First-principles data

polar o-Hf0.25Zr0.75O2 with 12.5% of the cations replaced by Y and 3.12% of the O sites left vacant as compensation, σ = 0, single SQS configuration, Zr21Hf7Y4O62 by r²SCAN (remark: not checked against measurements; a more distorted form of the stress-free polar phase is lower) -> BH 202 GPa, GH 87 GPa
AlCl3 adsorbed on bare Ti-terminated TiN(111), non-dissociative adsorption, θ = 1.08 nm⁻² by vdW-DF2 (remark: the same calculation in r2SCAN+rVV10 missed its lab check; at best metastable, as a reacted form is lower in r2SCAN+rVV10) -> adsorption energy relative to ½ Al2Cl6 -1.82 eV
N substituting for one Ta atom at a depth of 1.3 Å in Al-terminated Al3Ta(110), off-site relaxation of N by BEEF-vdW on rescaled rev-vdW-DF2 geometries (remark: the same calculation in rev-vdW-DF2 missed its lab check on pure metals) -> formation energy of substitutional N at the Ta site relative to NH3(g) − 3/2 H2(g) and Ta(s) 2.29 eV, segregation energy relative to the equivalent site 4.0 Å below the surface (negative if this site is favored) -0.04 eV
dissociation of adsorbed CH2NH2 into adsorbed CH2NH and an adsorbed H atom on Al-terminated γ-TiAl(110) by RPBE//rev-vdW-DF2 (remark: not checked against measurements) -> reaction energy for separately adsorbed reactants and products 0.11 eV
amorphous InGaZnO4 of low density (4.75 g/cm³), O atom (bonded to 2 In, 1 Ga and 1 Zn; 3.03 Å from the defect) at an O vacancy (charge 0; the missing O was bonded to 2 In and 1 Ga; nearest metals Ga at 1.9 Å, In at 1.9 Å, In at 2.4 Å, Zn at 3.3 Å and Zn at 3.4 Å) by r²SCAN (remark: not checked against measurements; a learned potential made the glass; the structure isn't a minimum in HSE06; with the core hole its sign may differ) -> initial-state contribution to the O 1s binding energy shift from the average over O atoms in the defect-free film 0.34 eV, change in the atom's initial-state O 1s binding energy on introducing the defect -0.03 eV
amorphous 2:1:1 indium-gallium-zinc oxide, O atom (bonded to 3 In and 1 Ga at 1.97 to 2.17 Å), pristine, quenched model 2 by r2SCAN with semicore states (remark: such values missed their lab check; a learned potential made the glass) -> ¹⁷O quadrupole coupling constant (C_Q) 2.74 MHz
dissociation step *CHCCC → *CHC + *C2 on the (110) facet of Mo by optB88-vdW//rev-vdW-DF2 (remark: not checked against measurements) -> reaction energy for separately adsorbed reactants and products -0.99 eV
quartz (silicon dioxide) (P3221), B dopant on a Si site complexed with a H interstitial defect, M_tot = 1 μ_B at q = +1, M_tot = 0 μ_B at q = 0 by DD-r2SCAN (remark: such values missed their lab check) -> Eem for electron capture at q = +1 (vertical, if radiative) 6.50 eV, vertical absorption energy for exciting an electron from the defect at charge 0 to the conduction band 10.54 eV, vertical photoionization energy for hole emission from charge state +1 4.08 eV
the reaction CCHCH2CCCHCHC* → CCH2CHC* + CCHCHC* on Ir(111) by rev-vdW-DF2 -> carbon–carbon distance in the transition structure (bond being broken) 2.01 Å, rigid-slab imaginary frequency at the first-order saddle point, given as a positive number 554 cm-1, net adsorbate charge at the transition state from Bader analysis -1.03 e, ZPE(TS) − ZPE(reactant state) -0.10 eV
adsorbed CH3CHCH on Al/Co-terminated CoAl(110) by rev-vdW-DF2 -> d(C_ads–Co_surf), shortest 1.95 Å, d(C_ads–Al_surf), shortest 2.19 Å, longest C–H bond in the adsorbed species 1.12 Å, longest C-C bond length in the adsorbate 1.51 Å
Si(111), with one H on each top Si atom, etch step (*Si)SiH(OH)2 + HF(g) + H2O(g) → *SiH + H2O(g) + SiHF(OH)2(g) (HF breaking the last Si-Si back bond, with H2O as the proton's relay), 1.15 nm² cell by rev-vdW-DF2//r2SCAN+rVV10 (remark: not checked against measurements) -> initial-state coadsorption energy E_coads for both molecules (negative values indicate binding) -1.04 eV, ΔE_rxn (separated reactants → separated products) -1.27 eV, E(adsorbed products) − E(separated reactants) -1.75 eV, total desorption energy of both volatile products 0.48 eV
aluminum nitride (P63mc), ordered alloy formed by replacing 1 out of every 2 Al atoms with B, wurtzite-type, uncharged AlBN2 cell in space group P3m1 with full (0001) monolayers of B, [0001] tensile loading with all other stresses relaxed to zero by RPBE (remark: not checked against measurements; earlier instabilities weren't tested) -> ideal tensile strength σ_ideal at the first Cauchy stress maximum 49.8 GPa, critical engineering strain εc at peak tensile stress 14.1 %, change in ideal tensile strength relative to the pure host 40.3 %
an isolated pair of neutral Li and Ru atoms, lowest electronic state found, head-on collision, by centre-of-mass energy by scalar-relativistic LDA (remark: not checked against measurements) -> internuclear separation at closest approach for E = 1 eV 1.476 Å, internuclear separation at closest approach for E = 3 eV 1.328 Å, internuclear separation at closest approach for E = 10 eV 1.128 Å, internuclear separation at closest approach for E = 30 eV 0.929 Å, internuclear separation at closest approach for E = 100 eV 0.696 Å, internuclear separation at closest approach for E = 300 eV 0.497 Å
HF2⁻ attack on Ge(SiH3)2F–H (molecular model of SiGe) in water with rupture of the Ge–H bond, 3 extra explicit H2O, [etchant] = 1 M, direct route, no adduct by ωB97M-V/SMD//B3LYP-D4 (remark: this method missed its lab check; the change with temperature is unreliable; ωB97M-V's barriers for Ge and SiGe are far above those from measured etch rates) -> overall free-energy barrier ΔG‡ (80 °C, largest climb from the reactants or any earlier minimum) 124.1 kJ/mol, common logarithm of the transition-state theory (TST) rate per bond per second in 1 molar etchant at 80 °C -5.5
F loss from MoF5* to give MoF4* and F* on the Si-terminated (112) facet of tetragonal-phase MoSi2 already carrying 7.3 H adatoms per nm², slab area 1.24 × 10⁻¹⁴ cm² per cell by RPBE//rev-vdW-DF2 (remark: the layer rearranges into a higher form than its reference, and a lower one may exist; no saddle, as the path falls straight to the products; further bonds break past the saddle) -> energy of the highest point on the proposed path relative to the gas-phase reactant -0.82 eV
4H-silicon carbide (P63mc), Pt interstitial defect, M_tot = 0 μ_B at q = 0, M_tot = 1 μ_B at q = -1 by HSE06 (remark: such barriers missed their lab check, and real ones can be far lower) -> classical electron capture barrier at charge 0 from the configuration coordinate diagram 0.06 eV
amorphous 1:3:2 indium-gallium-zinc oxide, Ga atom (bonded to 4 O; 3.79 Å from the defect) at an O vacancy holding two H (charge +2; as one H on metal and a hydroxyl; the missing O was bonded to 2 Ga and 1 Zn; nearest metals Ga at 1.9 Å, Ga at 2.0 Å, Zn at 2.9 Å, Ga at 3.3 Å and Ga at 3.3 Å) by r²SCAN (remark: not checked against measurements; a learned potential made the glass; without the cell's charged background, about 0.2 eV higher per unit of positive charge; with the core hole its sign may differ) -> initial-state contribution to the Ga 1s binding energy shift from the average over Ga atoms in the defect-free film 0.32 eV, change in the atom's initial-state Ga 1s binding energy on introducing the defect 0.16 eV
a free-standing (10-10) film of 3 cation layers cut from hexagonal (P-3m1) La2O3, indexed on a 3.9 × 3.9 × 6.1 Å cell, bare by LDA on r2SCAN+rVV10 geometries (remark: not checked against measurements) -> surface energy per unit area (mean of both faces) 1.61 J m⁻², energy relative to the bulk hexagonal (P-3m1) phase 797.8 meV per cation, absolute vacuum-level difference between the two surfaces 0.01 eV
substitutional Sn on an In site with added H near the amorphous HfO2/amorphous In2O3 interface, 3.0 Å into the a-In2O3 from interface 1 by HISS (remark: one site in one model; includes a wider rearrangement of the stack; not checked against measurements) -> Eb(H) at constant q = +3 (vs. free H atom, Eb > 0 means bound) 3.63 eV, Eb(H) at constant q = +2 (vs. free H atom, Eb > 0 means bound) 5.61 eV, binding energy with respect to atomic H (positive = exothermic binding) at EF = EV of amorphous In2O3 6.12 eV, detachment energy of hydrogen as a free atom when the Fermi level lies at midgap of amorphous In2O3 4.64 eV
aqueous cleavage of the Si-N bond of Si(OPO(OH)2)(OH)2-NHSiH3 (a cluster model of nitride in phosphoric acid) by acid hydrolysis with H3O⁺, 3 additional explicit water molecules, 1 M etchant, associative mechanism by ωB97M-V/SMD//B3LYP-D4 (remark: this method missed its lab check) -> relative free energy of the product complex (PC) at 25 °C, with the sum of the isolated reactants set to zero -48.0 kJ/mol
β-ZrF4 (100) surface, reaction Zr* + 4 F* + HBr(g) → Zr vacancy + ZrF3Br(g) + HF(g) at a top Zr atom (originally bonded to 6 F), periodic surface cell, 1.54 nm² in area by rev-vdW-DF2//r2SCAN+rVV10 (remark: r2SCAN+rVV10 missed its lab check on which materials etch) -> overall energy of reaction per atom etched 2.79 eV
bixbyite In2O3 (Ia-3), Os on In's site, in its lowest form at each charge by DD-r2SCAN (remark: not checked against measurements) -> (2+/+) thermodynamic transition level above the valence band edge 2.55 eV, linear pressure coefficient of ε(+2/+1) − E_VBM -10 meV/GPa, d[EC − ε(+2/+1)]/dP 46 meV/GPa
gas-phase reaction La(allyl)3 → La(allyl)2 + allyl by ωB97M(2)//PBE0-D3(BJ) (remark: not checked against measurements) -> bond dissociation enthalpy, ΔH_298 298.9 kJ/mol
amorphous In-Zn oxide (In:Zn = 1:2), O atom (bonded to 2 In and 2 Zn; 2.39 Å from the defect) at interstitial H (charge -1; as H on metal; nearest metals Zn at 1.7 Å, Zn at 1.7 Å, Zn at 1.8 Å, Zn at 2.8 Å and In at 3.2 Å) by r²SCAN (remark: such values missed their lab check; a learned potential made the glass; it may ionize in a larger cell; usually not the lowest form at this charge) -> ¹⁷O quadrupole coupling constant (C_Q) 2.11 MHz, EFG tensor asymmetry 0.40
bare NiSi(010), in the setting Pnma, whose b is the shortest axis, C atom (in CF2; bonded to 2 F, and to 2 Si of the surface) of reacted CF3 (split into CF2 (on Si) and F (on Si)), coverage 0.89 per nm² by r2SCAN ΔSCF on r2SCAN+rVV10 geometries (remark: not checked against measurements; the thin slab distorts; the surface is metastable, as it has a lower form; other products may be lower) -> shift in C 1s core ionisation energy (binding energy plus adsorbate-free surface work function) relative to carbon attached to 4 H in CH4 gas 0.78 eV, initial-state (IS) shift of the C 1s core-electron binding energy from that of C attached to 4 H in gaseous CH4, corrected by adding the adsorbate-free surface's work function 5.04 eV, final-state (FS) term of the C 1s CLS (ref. C bound to 4 H in CH4 gas, adsorbate-free surface WF added) -4.26 eV
a free-standing (010) film of 6 cation layers cut from antipolar orthorhombic (Pbca) Hf0.5Zr0.5O2, indexed on a 10.0 × 5.2 × 5.1 Å cell, Hf and Zr in alternate planes, at +1.5% biaxial strain, bare by one-shot HSE06 on r2SCAN+rVV10 orbitals and geometries (remark: not checked against measurements) -> surface energy per unit area (mean of both faces, relative to the equally strained crystal) 1.50 J m⁻², energy with respect to strain-free monoclinic bulk (P21/c) 481.7 meV per cation, E_rel of the parent bulk at equal strain (ref. unstrained bulk m-phase, P21/c) 73.3 meV per cation
dissociation step *CHCCHCHC → *CCHCHC + *CH on the (111) facet of Rh by rev-vdW-DF2 -> carbon–carbon distance in the transition structure (bond being broken) 2.35 Å, rigid-slab imaginary frequency at the first-order saddle point, given as a positive number 126 cm-1, net adsorbate charge at the transition state from Bader analysis -0.71 e, ZPE(TS) − ZPE(reactant state) -0.06 eV
amorphous Ga-Zn-O with Ga:Zn = 5:1, O atom (bonded to 3 Ga; 3.70 Å from the defect) at an O vacancy holding two H (charge 0; as two H on metals; the missing O was bonded to 2 Ga and 2 Zn; nearest metals Zn at 1.8 Å, Ga at 2.0 Å, Ga at 2.1 Å, Zn at 2.3 Å and Ga at 3.3 Å) by LAK on r2SCAN geometries (remark: such values missed their lab check; a learned potential made the glass; the sign means little, as η is near 1) -> ¹⁷O quadrupole coupling constant (C_Q) 5.32 MHz
HfSiO4 (I41/amd), Al on Si's site, net spin 2 μB at charge +1 and 1 μB at charge 0 by DD-r2SCAN (remark: the same atoms are lower as another defect) -> generalised configuration coordinate offset ΔQ between the +1 and 0 charge states 3.07 amu^½ Å, ΔR_max between charge states +1 and 0 0.19 Å
amorphous 3:2:1 indium-gallium-zinc oxide, H atom (neighbours In at 1.73 Å (which has 4 O); nearest O at 2.56 and 2.73 Å) at interstitial H (charge -1; as H on metal; nearest metals In at 1.7 Å, Zn at 2.8 Å, In at 3.1 Å, Ga at 3.2 Å and Ga at 3.2 Å) by LAK on r2SCAN geometries (remark: such values missed their lab check, which had only other elements; a learned potential made the glass; usually not the lowest form at this charge) -> ²H NMR quadrupolar coupling parameter C_Q 0.063 MHz, EFG tensor asymmetry 0.02
lone Mg atom on a free-standing graphene membrane with a 21.8° tilt grain boundary consisting of pentagons and heptagons by r2SCAN+rVV10 (remark: not checked against measurements; assumes that the spin changes freely) -> ΔE‡ for passage through the sheet, relative to the landing site 6.26 eV
SiH3SiH2 adsorbed on a (0001) ruthenium surface already carrying 1.9 acetylacetonate groups per square nanometer, 1.59 nm² cell, acac: acetylacetonate by rev-vdW-DF2 (remark: this method missed its lab check on clean surfaces; an adsorbate has partly split; an adsorbed state may be short-lived) -> formation energy relative to SiH4(g) and H2(g) -4.06 eV